AsISe [C2/m, monoclinic] by diffusion Monte Carlo on cohesion (with LDA's fixed nodes) => cohesive energy E$_{coh}$ from diffusion quantum Monte Carlo 2.34 eV atom⁻¹
AsKO$_{3}$ [Pbcn, orthorhombic] by diffusion Monte Carlo on cohesion (with LDA's fixed nodes) => cohesive energy E$_{coh}$ from diffusion quantum Monte Carlo 4.13 eV atom⁻¹
hexagonal Al$_{4}$C$_{4}$Si by diffusion Monte Carlo on cohesion (with LDA's fixed nodes) => cohesive energy E$_{coh}$ from diffusion quantum Monte Carlo 5.70 eV atom⁻¹
Sb2O5 [C2/c] by diffusion Monte Carlo on cohesion (with LDA's fixed nodes) => cohesive energy E$_{coh}$ from diffusion quantum Monte Carlo 4.32 eV atom⁻¹; vs lab value: cohesive energy = 4.2 eV per atom
AsCaLi [Pnma, orthorhombic] by diffusion Monte Carlo on cohesion (with LDA's fixed nodes) => cohesive energy E$_{coh}$ from diffusion quantum Monte Carlo 3.35 eV atom⁻¹
Br$_{6}$LaNa$_{3}$ [R3, rhombohedral] by diffusion Monte Carlo on cohesion (with LDA's fixed nodes) => cohesive energy E$_{coh}$ from diffusion quantum Monte Carlo 3.63 eV atom⁻¹
calcite-type AlBO3 [R-3c] by diffusion Monte Carlo on cohesion (with LDA's fixed nodes) => cohesive energy E$_{coh}$ from diffusion quantum Monte Carlo 6.61 eV atom⁻¹
F$_{6}$LiNaSi [P321, trigonal] by diffusion Monte Carlo on cohesion (with LDA's fixed nodes) => cohesive energy E$_{coh}$ from diffusion quantum Monte Carlo 4.84 eV atom⁻¹
1T-Se$_{2}$Zr by diffusion Monte Carlo on cohesion (with LDA's fixed nodes) => cohesive energy E$_{coh}$ from diffusion quantum Monte Carlo 5.29 eV atom⁻¹; vs lab value: cohesive energy = 5.09 eV per atom (heats of formation)
B$_{2}$Be$_{11}$C$_{4}$Si [P-4m2, tetragonal] by diffusion Monte Carlo on cohesion (with LDA's fixed nodes) => cohesive energy E$_{coh}$ from diffusion quantum Monte Carlo 4.81 eV atom⁻¹
BeO$_{4}$ScY [Pnma, orthorhombic] by diffusion Monte Carlo on cohesion (with LDA's fixed nodes) => cohesive energy E$_{coh}$ from diffusion quantum Monte Carlo 6.94 eV atom⁻¹
ClF$_{2}$Rb [P4/mmm, tetragonal] by diffusion Monte Carlo on cohesion (with LDA's fixed nodes) => cohesive energy E$_{coh}$ from diffusion quantum Monte Carlo 2.65 eV atom⁻¹
anti-K2NiF4-type Ca$_{4}$OSb$_{2}$ by diffusion Monte Carlo on cohesion (with LDA's fixed nodes) => cohesive energy E$_{coh}$ from diffusion quantum Monte Carlo 3.97 eV atom⁻¹
AgF$_{4}$Na [C2/m, monoclinic] by diffusion Monte Carlo on cohesion (with LDA's fixed nodes) => cohesive energy E$_{coh}$ from diffusion quantum Monte Carlo 2.90 eV atom⁻¹
antifluorite Ca$_{2}$Si by diffusion Monte Carlo on cohesion (with LDA's fixed nodes) => cohesive energy E$_{coh}$ from diffusion quantum Monte Carlo 3.28 eV atom⁻¹
CuF$_{4}$K [C2/m, monoclinic] by diffusion Monte Carlo on cohesion (with LDA's fixed nodes) => cohesive energy E$_{coh}$ from diffusion quantum Monte Carlo 3.16 eV atom⁻¹
1T-CCl$_{2}$Sc$_{2}$ by diffusion Monte Carlo on cohesion (with LDA's fixed nodes) => cohesive energy E$_{coh}$ from diffusion quantum Monte Carlo 5.28 eV atom⁻¹
beta-As$_{2}$Mg$_{3}$ [P-3m1, trigonal] by diffusion Monte Carlo on cohesion (with LDA's fixed nodes) => cohesive energy E$_{coh}$ from diffusion quantum Monte Carlo 2.81 eV atom⁻¹
ClF$_{3}$O$_{2}$ [Pnma, orthorhombic] by diffusion Monte Carlo on cohesion (with LDA's fixed nodes) => cohesive energy E$_{coh}$ from diffusion quantum Monte Carlo 1.57 eV atom⁻¹
I$_{2}$O$_{5}$ [P2$_{1}$/c, monoclinic] by diffusion Monte Carlo on cohesion (with LDA's fixed nodes) => cohesive energy E$_{coh}$ from diffusion quantum Monte Carlo 2.41 eV atom⁻¹
Al$_{2}$As$_{4}$Ca$_{3}$ [C2/c, monoclinic] by diffusion Monte Carlo on cohesion (with LDA's fixed nodes) => cohesive energy E$_{coh}$ from diffusion quantum Monte Carlo 3.74 eV atom⁻¹
AgF$_{6}$K [R-3, rhombohedral] by diffusion Monte Carlo on cohesion (with LDA's fixed nodes) => cohesive energy E$_{coh}$ from diffusion quantum Monte Carlo 2.27 eV atom⁻¹
monoclinic AsSi by diffusion Monte Carlo on cohesion (with LDA's fixed nodes) => cohesive energy E$_{coh}$ from diffusion quantum Monte Carlo 3.87 eV atom⁻¹
Cl$_{2}$F$_{2}$O$_{2}$ [P1, triclinic] by diffusion Monte Carlo on cohesion (with LDA's fixed nodes) => cohesive energy E$_{coh}$ from diffusion quantum Monte Carlo 1.71 eV atom⁻¹